| crystal | symmetry | system | theory | remark | result |
|---|---|---|---|---|---|
| TaMo3SSe7 | No. 156 | neutral vacant Mo site (site 2 of 3), supercell of 36 atoms | HSE06+D3(BJ) | - | mean density of states in a window of roughly ±0.4 eV centred on EF 0.321 states/eV per atom |
| Sc4SbBi3 | No. 13 | - | HSE06 | doubtful: it includes the strain energy of another functional's geometry | heat of formation -0.9 eV per atom |
| Na2LiRhCl6 | R3 | neutral Rh interstitial, 30-atom cell | r2SCAN | - | calculated largest energy gap near the Fermi level 0.712 eV; calculated energy separation between the highest filled and lowest empty states 0.712 eV |
| HoCo2Si2 | No. 139 | - | PBEsol | - | largest atomic spin magnetic moment 3.695 μ_B |